crystal; case; functional; remark; thermodynamic threshold energy at 0 K [eV]
gas-phase dissociative ionization e⁻ + Te(OiPr)2 → Te(OiPr) + OiPr⁺ (rearranged) + 2 e⁻; -; PBE0-D3(BJ)//ωB97X-D3(BJ); not checked against measurements; 7.97
the gas-phase dissociative ionization e⁻ + BCl3(PMe3) → BCl2(PMe3) + Cl⁺ + 2 e⁻; -; CCSD(T)//ωB97X-D3(BJ); not checked against measurements; 17.57
gas-phase dissociative ionization e⁻ + MnCp(CO)2(PF3) → Mn(CO)2(PF3) + Cp⁺ + 2 e⁻; -; ωB97M-V//ωB97X-D3(BJ); "not checked against measurements; the double hybrid and the other functionals disagree"; 13.09
dissociative electron ionisation of an isolated WCl5(OH) molecule into WCl5⁺, neutral OH and 2 outgoing electrons; -; CCSD(T)//ωB97X-D3(BJ); "not checked against measurements; some of this molecule's thresholds have a large triples correction"; 11.50
gas-phase dissociative electron attachment e⁻ + BBr3(PMe3) → BBr2(PMe3) + Br⁻; -; CCSD(T)//ωB97X-D3(BJ); not checked against measurements; 0.64
gas-phase dissociative electron attachment e⁻ + W(C2Me2)(CO)5 → W(C2Me2)(CO)4⁻ + CO; C2Me2: 2-butyne; PBE0-D3(BJ)//ωB97X-D3(BJ); not checked against measurements; -0.16
the gas-phase dissociative electron attachment e⁻ + GaH2(hmds) → GaH(hmds)⁻ + H; hmds: bis(trimethylsilyl)amido; ωB97M-V//ωB97X-D3(BJ); not checked against measurements; 1.64
the gas-phase ion-pair formation e⁻ + Ru(NMe2)3 → Ru(NMe2)2⁻ + NMe2⁺ (rearranged) + e⁻; -; r2SCAN-D4//ωB97X-D3(BJ); "not checked against measurements; a ground state's spin is unsure"; 8.15
the gas-phase ion-pair formation e⁻ + MoCl4Br → MoCl3Br⁺ + Cl⁻ + e⁻; -; CCSD(T)//ωB97X-D3(BJ); "not checked against measurements; some of this molecule's thresholds have a large triples correction"; 7.01
gas-phase dissociative ionization e⁻ + SnEtCl3 → SnEtCl2 + Cl⁺ + 2 e⁻; -; CCSD(T)//ωB97X-D3(BJ); not checked against measurements; 16.67
gas-phase channel e⁻ + SbCl3·C4H8O → SbCl2·C4H8O + Cl⁺ + 2 e⁻; thf: tetrahydrofuran; B2GP-PLYP-D3(BJ)//ωB97X-D3(BJ); not checked against measurements; 16.29
gas-phase dissociative electron attachment e⁻ + BMe2Ph → BMePh⁻ + CH3; -; PBE0-D3(BJ)//ωB97X-D3(BJ); "not checked against measurements; a ground state's spin is unsure"; 3.94
gas-phase ion-pair formation e⁻ + La(OH)(OEt)2 → La(OH)(OEt)⁺ + OEt⁻ + e⁻; -; CCSD(T)//ωB97X-D3(BJ); not checked against measurements; 7.87
gas-phase dissociative ionization e⁻ + YCl2(NHtBu) → YCl(NHtBu)⁺ (rearranged) + Cl + 2 e⁻; -; ωB97M-V//ωB97X-D3(BJ); not checked against measurements; 10.94
gas-phase dissociative electron attachment e⁻ + Zr(NMe2)3(SMe) → Zr(NMe2)2(SMe) + NMe2⁻; -; ωB97M-V//ωB97X-D3(BJ); not checked against measurements; 3.39
gas-phase dissociative ionization e⁻ + ReO(NMe2) → ReO + NMe2⁺ (rearranged) + 2 e⁻; -; CCSD(T)//ωB97X-D3(BJ); "not checked against measurements; some of this molecule's thresholds have a large triples correction; a ground state's spin is unsure; lacks the spin-orbit correction"; 9.63
gas-phase dissociative electron attachment e⁻ + Si(NH2)(OMe)3 → Si(OMe)3 + NH2⁻; -; CCSD(T)//ωB97X-D3(BJ); not checked against measurements; 4.24
gas-phase dissociative ionization e⁻ + MgCp(iPr) → Mg(iPr) + Cp⁺ + 2 e⁻; -; PBE0-D3(BJ)//ωB97X-D3(BJ); not checked against measurements; 11.66
gas-phase dissociative electron attachment e⁻ + P(NH2)(OtBu)2 → P(OtBu)2 + NH2⁻; -; PBE0-D3(BJ)//ωB97X-D3(BJ); not checked against measurements; 2.92
gas-phase dissociative ionization e⁻ + YCl2(OtBu) → YCl(OtBu)⁺ + Cl + 2 e⁻; -; PBE0-D3(BJ)//ωB97X-D3(BJ); not checked against measurements; 11.05
gas-phase dissociative ionization e⁻ + LaCp2(SH) → LaCp2 + SH⁺ + 2 e⁻; -; r2SCAN-D4//ωB97X-D3(BJ); not checked against measurements; 14.28
gas-phase dissociative electron attachment e⁻ + Si(OMe)3(dmp) → Si(OMe)3 + dmp⁻; dmp: 3-dimethylaminopropyl; PBE0-D3(BJ)//ωB97X-D3(BJ); not checked against measurements; 3.95
the gas-phase dissociative ionization e⁻ + HfMe(NMe2) → HfMe + NMe2⁺ (rearranged) + 2 e⁻; -; PBE0-D3(BJ)//ωB97X-D3(BJ); "not checked against measurements; the spin-orbit correction may lower a closed shell slightly too much"; 9.78
the gas-phase dissociative ionization e⁻ + TaCl4(NiPr2) → TaCl3(NiPr2) + Cl⁺ + 2 e⁻; -; PBE0-D3(BJ)//ωB97X-D3(BJ); not checked against measurements; 16.63
the gas-phase dissociative ionization e⁻ + SbCl2(OtBu) → SbCl(OtBu) + Cl⁺ + 2 e⁻; -; B2GP-PLYP-D3(BJ)//ωB97X-D3(BJ); not checked against measurements; 16.36
gas-phase ion-pair formation e⁻ + Cu(acac)(py) → Cu(acac)⁻ + pyridine⁺ + e⁻; acac: acetylacetonato, py: pyridine; B2GP-PLYP-D3(BJ)//ωB97X-D3(BJ); not checked against measurements; 10.30
gas-phase ion-pair formation e⁻ + HfCl(NMe2)3 → HfCl(NMe2)2⁻ + NMe2⁺ (rearranged) + e⁻; -; B2GP-PLYP-D3(BJ)//ωB97X-D3(BJ); not checked against measurements; 9.55
gas-phase ion-pair formation e⁻ + BPhCl2 → BCl2⁺ + Ph⁻ + e⁻; -; ωB97M-V//ωB97X-D3(BJ); not checked against measurements; 11.27
the gas-phase dissociative electron attachment e⁻ + GeCl3(hfac) → GeCl2(hfac) + Cl⁻; hfac: hexafluoroacetylacetonato; B2GP-PLYP-D3(BJ)//ωB97X-D3(BJ); not checked against measurements; -0.55
the gas-phase dissociative ionization e⁻ + Si(NMe2)(OMe) → Si(OMe) + NMe2⁺ (rearranged) + 2 e⁻; -; ωB97M-V//ωB97X-D3(BJ); not checked against measurements; 9.76
the gas-phase dissociative ionization e⁻ + Sc(vinyl)3 → Sc(vinyl)2 + C2H3⁺ + 2 e⁻; -; r2SCAN-D4//ωB97X-D3(BJ); not checked against measurements; 12.16
gas-phase ion-pair formation e⁻ + 4-MeOC6H4NH2 → C7H7O⁺ (SMILES COc1cc[c]cc1) + NH2⁻ + e⁻; parent molecule: 4-methoxyaniline; CCSD(T)//ωB97X-D3(BJ); "not checked against measurements; a ground state's spin is unsure"; 11.86